[revTPSS] Ge2As2Te5 (space group P-3m1), Sb substituting for As, 1 in 8 (remark: doubtful: it includes the strain energy of another functional's geometry): substitution energy = -0.26 eV
[rev-vdW-DF2] Sn5Te6 (space group C2/m, monoclinic), Sn-site In (In(Sn)) (site 1 of 3), 1 in 15: substitution energy = -0.15 eV
[HSE06 hybrid DFT] Zr3Ti3Sn2Si (space group P-62m, hexagonal), Zr-site Mo (Mo(Zr)), 1 in 9: substitution energy = 1.62 eV
[r2SCAN+SOC] Nb6RhAu (space group Pm-3, cubic), Nb-site Hf (Hf(Nb)), 1 in 24 (remark: doubtful: it includes the strain energy of another functional's geometry): substitution energy = -0.31 eV